Simulation summary

formula, case, functional, remark, enthalpy at 298 K relative to the separated reactants [kJ/mol]
intermediate species in the vapor-phase ligand exchange of MoOF₄ with AlI₃ producing MoOF₃I and AlFI₂, off-path singlet with both the original and the newly formed bonds, PBE0-D3(BJ)//ωB97X-D3(BJ), not checked against measurements, -78.5
entrance complex for the Al(CH₂)(CH₃)₂ + H₂ abstraction channel of the gas-phase H + Al(CH₃)₃ reaction, S = 1/2, PW6B95-D3(BJ)//ωB97X-D3(BJ), not checked against measurements, -36.3